DFT results

amorphous Ga-Zn mixed oxide with a molar Ga-to-Zn ratio of 1:2, O atom (neighbours Ga at 1.85 Å (which has 4 O), Ga at 1.90 Å (3 O), Zn at 1.94 Å (5 O); 3.06 Å from the defect) at an O vacancy (charge +1; the missing O was bonded to 1 Ga and 3 Zn; nearest metals Ga at 2.0 Å, Zn at 2.2 Å, Zn at 2.3 Å, Zn at 2.7 Å and Zn at 3.3 Å) by r²SCAN (remark: a learned potential made the glass; this form is never the stable one in HSE06) -> net s spin on the atom (in its PAW sphere) 0.007 electrons, net p spin on the atom (in its PAW sphere) 0.045 electrons
a-InGaZnO4 (cooling rate 3 K/ps), Zn atom (neighbours O at 1.91, 1.94, 2.09, 2.17 and 2.29 Å; nearest metal Ga at 2.95 Å; 4.87 Å from the defect) at an O vacancy holding one H (charge 0; as H on metal; the missing O was bonded to 1 In, 1 Ga and 2 Zn; nearest metals Ga at 1.8 Å, Zn at 2.1 Å, In at 2.4 Å, Zn at 2.5 Å and Ga at 3.5 Å) by r²SCAN (remark: a learned potential made the glass; it may ionize in a larger cell; this form is never the stable one in HSE06) -> net s spin on the atom (in its PAW sphere) 0.005 electrons, net p spin on the atom (in its PAW sphere) 0.003 electrons, net d spin on the atom (in its PAW sphere) 0.001 electrons
amorphous Ga-Zn mixed oxide with a molar Ga-to-Zn ratio of 2:1, O atom (neighbours Ga at 1.80 Å (which has 4 O), Ga at 1.94 Å (5 O), Ga at 1.97 Å (3 O); 2.9 Å from the defect) at an O vacancy holding one H (charge 0; as H on metal; the missing O was bonded to 2 Ga and 2 Zn; nearest metals Ga at 1.9 Å, Zn at 2.1 Å, Ga at 2.1 Å, Zn at 3.2 Å and Ga at 3.2 Å) by r²SCAN (remark: a learned potential made the glass; this form is never the stable one in HSE06) -> net s spin on the atom (in its PAW sphere) 0.004 electrons, net p spin on the atom (in its PAW sphere) 0.047 electrons
amorphous In-Zn mixed oxide with a molar In-to-Zn ratio of 2:1, In atom (neighbours O at 2.09, 2.10, 2.17, 2.22, 2.23 and 2.62 Å; nearest metal Zn at 2.97 Å; 5.44 Å from the defect) at an O vacancy (charge +1; the missing O was bonded to 2 In and 2 Zn; nearest metals In at 1.8 Å, Zn at 2.3 Å, Zn at 2.6 Å, In at 2.6 Å and Zn at 3.3 Å) by HSE06 on r2SCAN geometries (remark: a learned potential made the glass; it may ionize in a larger cell; this form is never the stable one in HSE06) -> net s spin on the atom (in its PAW sphere) 0.002 electrons, net p spin on the atom (in its PAW sphere) 0.000 electrons, net d spin on the atom (in its PAW sphere) 0.000 electrons
amorphous In-Zn mixed oxide with a molar In-to-Zn ratio of 1:1, In atom (neighbours O at 2.13, 2.14, 2.15, 2.21, 2.23 and 2.40 Å; nearest metal Zn at 3.01 Å; 3.5 Å from the defect) at an O vacancy (charge +1; the missing O was bonded to 3 In; nearest metals In at 1.9 Å, In at 2.1 Å, In at 2.7 Å, Zn at 3.0 Å and Zn at 3.3 Å) by r²SCAN (remark: a learned potential made the glass; this form is never the stable one in HSE06) -> net s spin on the atom (in its PAW sphere) -0.001 electrons, net p spin on the atom (in its PAW sphere) -0.001 electrons, net d spin on the atom (in its PAW sphere) 0.000 electrons
amorphous In-Ga mixed oxide with a molar In-to-Ga ratio of 1:2, In atom (neighbours O at 2.06, 2.10, 2.31 and 2.32 Å; nearest metal Ga at 3.06 Å; 2.08 Å from the defect) at an O vacancy (charge +1; the missing O was bonded to 2 In and 1 Ga; nearest metals Ga at 1.9 Å, In at 2.1 Å, In at 2.4 Å, Ga at 3.0 Å and Ga at 3.4 Å) by r²SCAN (remark: a learned potential made the glass; this form is never the stable one in HSE06) -> net s spin on the atom (in its PAW sphere) 0.065 electrons, net p spin on the atom (in its PAW sphere) 0.041 electrons, net d spin on the atom (in its PAW sphere) 0.007 electrons
amorphous In-Ga mixed oxide with a molar In-to-Ga ratio of 2:1, In atom (neighbours O at 2.13, 2.14, 2.16, 2.19 and 2.23 Å; nearest metal Ga at 3.02 Å; 4.88 Å from the defect) at an O vacancy holding one H (charge 0; as H on metal; the missing O was bonded to 2 In and 2 Ga; nearest metals Ga at 1.9 Å, Ga at 2.1 Å, In at 2.2 Å, In at 2.6 Å and Ga at 3.4 Å) by HSE06 on r2SCAN geometries (remark: a learned potential made the glass; it may ionize in a larger cell; this form is never the stable one in HSE06) -> net s spin on the atom (in its PAW sphere) 0.005 electrons, net p spin on the atom (in its PAW sphere) 0.002 electrons, net d spin on the atom (in its PAW sphere) 0.001 electrons
amorphous 1:3:6 indium-gallium-zinc oxide, Zn atom (neighbours O at 1.88, 1.97 and 1.99 Å; nearest metal Zn at 2.84 Å; 2.11 Å from the defect) at an O vacancy (charge +1; the missing O was bonded to 4 Zn; nearest metals Zn at 1.8 Å, Zn at 2.1 Å, Zn at 2.7 Å, Zn at 2.8 Å and Ga at 3.5 Å) by HSE06 on r2SCAN geometries (remark: a learned potential made the glass; this form is never the stable one in HSE06) -> net s spin on the atom (in its PAW sphere) 0.052 electrons, net p spin on the atom (in its PAW sphere) 0.051 electrons, net d spin on the atom (in its PAW sphere) 0.007 electrons
Ga2O3 in the amorphous state, Ga atom (neighbours O at 1.83, 1.83, 1.86 and 1.88 Å; nearest metal Ga at 2.87 Å; 3.99 Å from the defect) at interstitial H (charge 0; as a hydroxyl; nearest metals Ga at 2.1 Å, Ga at 2.5 Å, Ga at 2.6 Å, Ga at 3.0 Å and Ga at 3.0 Å) by LAK on r2SCAN geometries (remark: a learned potential made the glass; it may ionize in a larger cell; this form is never the stable one in HSE06) -> net s spin on the atom (in its PAW sphere) 0.004 electrons, net p spin on the atom (in its PAW sphere) 0.002 electrons, net d spin on the atom (in its PAW sphere) 0.001 electrons
amorphous In-Zn oxide (In:Zn = 1:2), O atom (neighbours Zn at 2.05 Å (which has 4 O), In at 2.12 Å (5 O), In at 2.12 Å (6 O), Zn at 2.16 Å (5 O); 2.39 Å from the defect) at an O vacancy holding two H (charge +1; as two H on metals; the missing O was bonded to 2 In and 2 Zn; nearest metals Zn at 1.9 Å, In at 2.1 Å, In at 2.3 Å, Zn at 3.0 Å and Zn at 3.4 Å) by r²SCAN (remark: a learned potential made the glass; this form is never the stable one in HSE06) -> net s spin on the atom (in its PAW sphere) 0.004 electrons, net p spin on the atom (in its PAW sphere) 0.086 electrons
amorphous Ga-Zn oxide (Ga:Zn = 1:5), Ga atom (neighbours O at 1.82, 1.84, 1.88 and 1.93 Å; nearest metal Zn at 3.03 Å; 4.77 Å from the defect) at an O vacancy (charge +1; the missing O was bonded to 2 Ga and 1 Zn; nearest metals Ga at 1.8 Å, Ga at 2.0 Å, Zn at 2.6 Å, Zn at 3.0 Å and Zn at 3.4 Å) by r²SCAN (remark: a learned potential made the glass; this form is never the stable one in HSE06) -> net s spin on the atom (in its PAW sphere) 0.003 electrons, net p spin on the atom (in its PAW sphere) 0.004 electrons, net d spin on the atom (in its PAW sphere) 0.001 electrons
amorphous 1:3:2 indium-gallium-zinc oxide, In atom (neighbours O at 2.18, 2.19, 2.20, 2.21, 2.24 and 2.31 Å; nearest metal In at 3.27 Å; 4.57 Å from the defect) at an O vacancy holding two H (charge +1; as one H on metal and a hydroxyl; the missing O was bonded to 2 Ga and 2 Zn; nearest metals Zn at 1.7 Å, Ga at 1.9 Å, Ga at 2.3 Å, Zn at 2.5 Å and Ga at 3.4 Å) by HSE06 on r2SCAN geometries (remark: a learned potential made the glass; it may ionize in a larger cell; this form is never the stable one in HSE06) -> net s spin on the atom (in its PAW sphere) 0.009 electrons, net p spin on the atom (in its PAW sphere) 0.003 electrons, net d spin on the atom (in its PAW sphere) 0.001 electrons
amorphous In-Ga mixed oxide with a molar In-to-Ga ratio of 1:1, O atom (neighbours Ga at 1.93 Å (which has 4 O), Ga at 1.98 Å (5 O), In at 2.26 Å (5 O), In at 2.39 Å (4 O); 4.22 Å from the defect) at an O vacancy holding one H (charge 0; as H on metal; the missing O was bonded to 2 In and 1 Ga; nearest metals Ga at 1.8 Å, In at 2.3 Å, In at 2.6 Å, In at 3.7 Å and In at 3.7 Å) by HSE06 on r2SCAN geometries (remark: a learned potential made the glass; it may ionize in a larger cell; this form is never the stable one in HSE06) -> net s spin on the atom (in its PAW sphere) 0.012 electrons, net p spin on the atom (in its PAW sphere) 0.047 electrons
amorphous 1:1:2 indium-gallium-zinc oxide, In atom (neighbours O at 2.08, 2.11, 2.14, 2.15 and 2.23 Å; nearest metal Zn at 3.06 Å; 4.76 Å from the defect) at an O vacancy (charge +1; the missing O was bonded to 2 In, 1 Ga and 1 Zn; nearest metals Ga at 1.9 Å, In at 2.1 Å, Zn at 2.5 Å, In at 2.7 Å and Ga at 3.0 Å) by LAK on r2SCAN geometries (remark: a learned potential made the glass; this form is never the stable one in HSE06) -> net s spin on the atom (in its PAW sphere) 0.004 electrons, net p spin on the atom (in its PAW sphere) 0.004 electrons, net d spin on the atom (in its PAW sphere) 0.001 electrons
amorphous 2:1:3 indium-gallium-zinc oxide, O atom (neighbours Zn at 1.88 Å (which has 4 O), Zn at 1.93 Å (3 O), In at 2.13 Å (6 O); 2.49 Å from the defect) at interstitial H (charge 0; as H on metal; nearest metals Zn at 1.6 Å, Zn at 1.7 Å, Zn at 1.9 Å, Zn at 3.2 Å and Zn at 3.2 Å) by LAK on r2SCAN geometries (remark: a learned potential made the glass; the structure isn't a minimum in HSE06; this form is never the stable one in HSE06) -> net s spin on the atom (in its PAW sphere) 0.003 electrons, net p spin on the atom (in its PAW sphere) 0.086 electrons
amorphous 1:2:1 indium-gallium-zinc oxide, In atom (neighbours O at 2.09, 2.11, 2.16, 2.18 and 2.27 Å; nearest metal Ga at 2.97 Å; 3.97 Å from the defect) at an O vacancy holding one H (charge 0; as H on metal; the missing O was bonded to 1 In, 1 Ga and 1 Zn; nearest metals In at 2.0 Å, Zn at 2.1 Å, Ga at 2.5 Å, Ga at 3.2 Å and Zn at 3.5 Å) by r²SCAN (remark: a learned potential made the glass; this form is never the stable one in HSE06) -> net s spin on the atom (in its PAW sphere) -0.002 electrons, net p spin on the atom (in its PAW sphere) -0.002 electrons, net d spin on the atom (in its PAW sphere) 0.000 electrons
amorphous In-Ga mixed oxide with a molar In-to-Ga ratio of 3:1, In atom (neighbours O at 2.12, 2.28, 2.28, 2.33 and 2.42 Å; nearest metal Ga at 2.97 Å; 2.02 Å from the defect) with the most spin in its sphere at an O vacancy (charge +1; the missing O was bonded to 4 In; nearest metals In at 2.0 Å, In at 2.2 Å, In at 2.3 Å, In at 3.0 Å and Ga at 3.2 Å) by HSE06 on r2SCAN geometries (remark: a learned potential made the glass; it may ionize in a larger cell; this form is never the stable one in HSE06) -> net s spin on the atom (in its PAW sphere) 0.206 electrons, net p spin on the atom (in its PAW sphere) 0.065 electrons, net d spin on the atom (in its PAW sphere) 0.002 electrons
amorphous In-Zn mixed oxide with a molar In-to-Zn ratio of 1:3, In atom (neighbours O at 2.07, 2.09, 2.16, 2.21 and 2.34 Å; nearest metal Zn at 3.21 Å; 2.28 Å from the defect) at an O vacancy (charge +1; the missing O was bonded to 2 In and 2 Zn; nearest metals In at 1.8 Å, In at 2.3 Å, Zn at 2.5 Å, Zn at 2.9 Å and Zn at 2.9 Å) by HSE06 on r2SCAN geometries (remark: a learned potential made the glass; it may ionize in a larger cell; this form is never the stable one in HSE06) -> net s spin on the atom (in its PAW sphere) 0.017 electrons, net p spin on the atom (in its PAW sphere) 0.008 electrons, net d spin on the atom (in its PAW sphere) 0.003 electrons
amorphous In-Ga-Zn oxide (In:Ga:Zn = 2:1:1), In atom (neighbours O at 2.11, 2.15, 2.16, 2.18, 2.23 and 2.33 Å; nearest metal In at 3.07 Å; 3.88 Å from the defect) at an O vacancy (charge +1; the missing O was bonded to 2 In and 2 Zn; nearest metals In at 2.1 Å, Zn at 2.2 Å, In at 2.3 Å, Zn at 2.5 Å and Zn at 3.5 Å) by LAK on r2SCAN geometries (remark: a learned potential made the glass; it may ionize in a larger cell; this form is never the stable one in HSE06) -> net s spin on the atom (in its PAW sphere) 0.002 electrons, net p spin on the atom (in its PAW sphere) -0.001 electrons, net d spin on the atom (in its PAW sphere) 0.000 electrons
amorphous Ga-Zn mixed oxide with a molar Ga-to-Zn ratio of 1:1, H atom (neighbours Zn at 1.68 Å (which has 3 O), Ga at 2.08 Å (4 O); nearest O at 2.41 and 2.53 Å; H at 1.52 Å) with the most spin in its sphere at an O vacancy holding two H (charge +1; as two H on metals; the missing O was bonded to 2 Ga and 1 Zn; nearest metals Ga at 2.0 Å, Zn at 2.0 Å, Ga at 2.4 Å, Zn at 3.1 Å and Ga at 3.2 Å) by LAK on r2SCAN geometries (remark: a learned potential made the glass; the structure isn't a minimum in HSE06; this form is never the stable one in HSE06) -> net s spin on the atom (in its PAW sphere) 0.157 electrons
amorphous 4:1:1 indium-gallium-zinc oxide, In atom (neighbours O at 2.03, 2.10, 2.12 and 2.15 Å; nearest metal In at 3.04 Å; 2.24 Å from the defect) at an O vacancy (charge +1; the missing O was bonded to 4 In; nearest metals In at 1.8 Å, In at 2.1 Å, In at 2.2 Å, In at 2.6 Å and In at 3.6 Å) by r²SCAN (remark: a learned potential made the glass; this form is never the stable one in HSE06) -> net s spin on the atom (in its PAW sphere) 0.005 electrons, net p spin on the atom (in its PAW sphere) 0.006 electrons, net d spin on the atom (in its PAW sphere) 0.004 electrons
amorphous 5:1:3 indium-gallium-zinc oxide, O atom (neighbours Ga at 1.79 Å (which has 3 O), Zn at 2.01 Å (4 O), In at 2.16 Å (6 O); 3.21 Å from the defect) at an O vacancy (charge +1; the missing O was bonded to 2 In, 1 Ga and 1 Zn; nearest metals Ga at 2.1 Å, In at 2.2 Å, In at 2.5 Å, Zn at 2.5 Å and In at 3.5 Å) by r²SCAN (remark: a learned potential made the glass; the structure isn't a minimum in HSE06; it may ionize in a larger cell; this form is never the stable one in HSE06) -> net s spin on the atom (in its PAW sphere) 0.003 electrons, net p spin on the atom (in its PAW sphere) 0.036 electrons